DFT results

Calculations on orthorhombic SrCd6ZnAg3 (space group Amm2) (at 4 GPa) with DFT-r2SCAN yield a mean density of states in a window of roughly ±0.4 eV centred on E_F of 0.372 states/eV per atom.
Calculations on orthorhombic VNiAs (space group Pnma) (uniaxial strain ε = +2% along [100]) with MGGAC yield a mean density of states in a window of roughly ±0.4 eV centred on E_F of 0.576 states/eV per atom.
With DFT-r2SCAN, we obtain for orthorhombic Y10CdAg (space group Cmmm) a mean density of states in a window of roughly ±0.4 eV centred on E_F of 1.442 states/eV per atom and an energy relative to the I4/mmm ordering of -0.907 meV atom⁻¹.
Calculations on orthorhombic Pt5Al3 (space group Pbam) with BEEF-vdW yield a mean density of states in a window of roughly ±0.4 eV centred on E_F of 0.305 states/eV per atom.
With DFT-PBEsol, we obtain for Y2NiGe3 (space group P6/mmm) (+3% biaxial strain in the (11-20) plane) a mean density of states in a window of roughly ±0.4 eV centred on E_F of 0.403 states/eV per atom, a ΔE vs. the undeformed cell of 18.63 meV atom⁻¹ and a mean in-plane stress σ_∥ (positive = tensile) of 5.070 GPa.
Calculations on trigonal Ga3NAs2 (space group P3m1) with DFT-HSE06 yield a mean density of states in a window of roughly ±0.4 eV centred on E_F of 0.051 states/eV per atom.
With mBEEF, we obtain for YScTe4 (space group C2/m) a mean density of states in a window of roughly ±0.4 eV centred on E_F of 0.337 states/eV per atom.
Calculations on monoclinic Y8Te3 (space group C2/m) ((100) biaxial strain, ε_∥ = +2%, ε_⊥ = 0) with DFT-r2SCAN yield a mean density of states in a window of roughly ±0.4 eV centred on E_F of 0.975 states/eV per atom, a ΔE vs. the undeformed cell of 9.562 meV atom⁻¹ and a mean in-plane stress σ_∥ (positive = tensile) of 2.394 GPa.
Calculations on monoclinic Ru4CoIr7 (space group C2) (uniaxial strain ε = -1.2% along [010]) with OFR2 yield a mean density of states in a window of roughly ±0.4 eV centred on E_F of 0.984 states/eV per atom.
Calculations on cubic V4GaS8 (space group F-43m) ((001)-plane biaxial strain: +0.75%) with DFT-PBEsol yield a mean density of states in a window of roughly ±0.4 eV centred on E_F of 0.644 states/eV per atom, a ΔE vs. the undeformed cell of 0.829 meV atom⁻¹ and a mean in-plane stress σ_∥ (positive = tensile) of 1.147 GPa.
Calculations on PuSi3 (space group P4/mmm) with DFT-HSE06 yield a mean density of states in a window of roughly ±0.4 eV centred on E_F of 0.412 states/eV per atom.
Calculations on monoclinic C6H8N2Te2 (space group P21/c) (at 4.5 GPa) with HSE06+D3(BJ) yield a mean density of states in a window of roughly ±0.4 eV centred on E_F of 0.073 states/eV per atom.
Calculations on monoclinic Ta6FeC3S6 (space group C2/m) with MS0 (remark: doubtful: a missing or small moment may come from starting with too little spin, or none) yield a mean density of states in a window of roughly ±0.4 eV centred on E_F of 0.242 states/eV per atom.
Calculations on triclinic Mg3CuTi4N8 (space group P1) (lattice fixed to that of Mg3CdTi4N8) with BLYP yield a mean density of states in a window of roughly ±0.4 eV centred on E_F of 0.324 states/eV per atom.
With revTPSS, we obtain for triclinic AgAu5In4Sb4 (space group P-1) (at 6 GPa) a mean density of states in a window of roughly ±0.4 eV centred on E_F of 0.358 states/eV per atom.
Calculations on HfTiTe4 (space group P2/m) with DFT-r2SCAN yield a mean density of states in a window of roughly ±0.4 eV centred on E_F of 0.382 states/eV per atom.
With DFT-PBEsol, we obtain for triclinic CuMoSe4 (space group P-1) (ordering with P-1 symmetry, 67% of pairs unlike) (remark: doubtful: a label or description may not fit the structure that was computed) a mean density of states in a window of roughly ±0.4 eV centred on E_F of 0.545 states/eV per atom and an E_rel (reference: P-1 ordering, 0% unlike pairs) of 5.370 meV atom⁻¹.
Calculations on orthorhombic Ag2HgSnTe4 (space group Pmm2) with DFT-PBEsol yield a mean density of states in a window of roughly ±0.4 eV centred on E_F of 0.236 states/eV per atom and an energy relative to the I-42m ordering of 21.61 meV atom⁻¹.
Calculations on monoclinic CaTaO2 (space group C2/m) with DFT (LDA) yield a mean density of states in a window of roughly ±0.4 eV centred on E_F of 0.279 states/eV per atom.
Calculations on orthorhombic NbMoSe4 (space group Amm2) with DFT-r2SCAN yield a mean density of states in a window of roughly ±0.4 eV centred on E_F of 0.394 states/eV per atom.
Calculations on trigonal ZrSeTe (space group P3m1) with TM yield a mean density of states in a window of roughly ±0.4 eV centred on E_F of 0.227 states/eV per atom.
With MVS, we obtain for hexagonal Ni3AuSn2 (space group P63/mmc) ((0001)-plane biaxial strain: +0.75%) a mean density of states in a window of roughly ±0.4 eV centred on E_F of 0.514 states/eV per atom.
With DFT-HSE06, we obtain for tetragonal Ni12AlP3 (space group P4/mmm) a mean density of states in a window of roughly ±0.4 eV centred on E_F of 0.398 states/eV per atom.
With DFT-PBEsol, we obtain for tetragonal CoIrAgAl3 (space group I4/mmm) a mean density of states in a window of roughly ±0.4 eV centred on E_F of 0.384 states/eV per atom, an arithmetic mean of the Voigt and Reuss shear moduli of 57.40 GPa, an E_Hill of 153.1 GPa, a second-order elastic constant C11 of 273.1 GPa, a second-order elastic constant C12 of 91.80 GPa and a second-order elastic constant C13 of 142.1 GPa.